{"formula": "Fe3Co2PdNi6", "sg": "Pmm2", "xc": "EAM (force field)", "Hill-averaged shear modulus G_H [GPa]": 57.71, "Young's modulus (Voigt–Reuss–Hill average) [GPa]": 153.9, "isotropic Poisson ratio (VRH)": 0.334, "polycrystalline longitudinal sound velocity [km/s]": 5.082, "speed of sound (shear waves, polycrystal) [km/s]": 2.540, "Debye characteristic temperature from elastic data [K]": 375.8}
{"formula": "trigonal InAl₅P₂As₄", "sg": "P3m1", "case": "at a pressure of 2 GPa", "xc": "GGA-PBEsol", "calculated band gap [eV]": 0.53}